Calculated properties

Ta3CuAl2 in P2/m by r²SCAN+rVV10 (remark: doubtful: it includes the strain energy of another functional's geometry) => formation enthalpy -0.1 eV per atom
AcCuSO6 in P312 by SevenNet-l3i5+D3(BJ) (machine-learned potential) (remark: without LO-TO splitting) => top zone-centre optical mode 700 cm⁻¹
Y2SnSe4 in C2/m by r²SCAN => cell parameter a 15.53 Å, unit-cell parameter b 4.145 Å, lattice parameter c 7.174 Å, mass density 4.886 g/cm^3, average nearest-neighbor distance 2.843 Å, angle between the a and c axes of the conventional cell 115.6 deg
KSbS2 in C2/c, under uniaxial strain of -0.75% in the [010] direction by GGA-PBEsol => volume 29 Å³ per atom